DFT results

Task: estimate the vdW-DF result for LaZr2Ir2 [I4/mmm].
Answer: density of states within about 0.2 eV of the Fermi energy 0.760 states/eV per atom

Task: estimate the HSE result for MgCu2Zn6 [C2/m].
Answer: density of states within about 0.2 eV of the Fermi energy 0.188 states/eV per atom

Task: estimate the EV93 result for Hf3S4Te2 [C2/m].
Answer: density of states within about 0.2 eV of the Fermi energy 0.113 states/eV per atom

Task: estimate the HSE12s result for Pt3Pd2Co3 [P3m1].
Answer: density of states within about 0.2 eV of the Fermi energy 0.482 states/eV per atom, near-E_F spin polarization -45.70 % and largest local spin magnetic moment μ_spin 2.555 μB

Q: What does GGA-PBEsol give for Al3Mo2Cu [P4/mmm] (-2% biaxial strain in the (001) plane)?
A: The density of states within about 0.2 eV of the Fermi energy is 0.614 states/eV per atom and the direction-averaged in-plane stress σ_ip (positive for tension) is -4.261 GPa.

Q: What does mTASK give for In2Se [C2/m] (+2.4% (100) biaxial strain)?
A: The density of states within about 0.2 eV of the Fermi energy is 0.061 states/eV per atom.

Q: What does GGA-PBEsol give for Ni3Pt2Pd3 [R3m] (under 16 GPa)?
A: The density of states within about 0.2 eV of the Fermi energy is 1.518 states/eV per atom, the near-E_F spin polarization is -49.08 % and the largest local spin magnetic moment μ_spin is 0.788 μB.

Q: What does WC give for SrZn3Ga [I4mm]?
A: The density of states within about 0.2 eV of the Fermi energy is 0.432 states/eV per atom.

Task: estimate the SCAN result for AlWTi2 [P4/mmm].
Answer: density of states within about 0.2 eV of the Fermi energy 0.548 states/eV per atom and mean carrier speed at the Fermi energy 4.143 10⁵ m/s

Task: estimate the GGA-PBEsol result for Al5PtCoTa [Pmm2].
Answer: density of states within about 0.2 eV of the Fermi energy 0.421 states/eV per atom, Hill-averaged shear modulus G_H 82.51 GPa, E_Hill 210.3 GPa, Poisson's ratio (Voigt–Reuss–Hill average) 0.274, aggregate compressional wave velocity V_P 5.673 km s⁻¹ and transverse wave speed c_T in a polycrystalline solid 3.163 km s⁻¹

Task: estimate the r²SCAN result for Al2CuNi [Imm2].
Answer: density of states within about 0.2 eV of the Fermi energy 0.381 states/eV per atom and mean carrier speed at the Fermi energy 6.697 10⁵ m/s

Q: What does GGA-PBEsol give for In2IrBa [Cmcm]?
A: The density of states within about 0.2 eV of the Fermi energy is 0.471 states/eV per atom.

Q: What does r²SCAN+SOC give for Cr4W4Ta [I4/mmm] (-1% (001) biaxial strain)?
A: The density of states within about 0.2 eV of the Fermi energy is 0.487 states/eV per atom.

Task: estimate the optPBE-vdW result for CsTcF6 [R-3m] (+3% biaxial strain in the (0001) plane) (remark: doubtful: the average over energy may be far from the value at the Fermi level itself, and can even change the other way).
Answer: density of states within about 0.2 eV of the Fermi energy 1.964 states/eV per atom

Task: estimate the MS2 result for α-Ta2C [P-3m1] (+3.38% shear strain between [1-100] and [0001]) (remark: doubtful: the k-mesh, or the interpolation on it, may be too coarse).
Answer: density of states within about 0.2 eV of the Fermi energy 0.242 states/eV per atom

Q: What does LDA give for SnPt6Ta [P4/mmm] (-1.5% (001) biaxial strain)?
A: The density of states within about 0.2 eV of the Fermi energy is 0.578 states/eV per atom.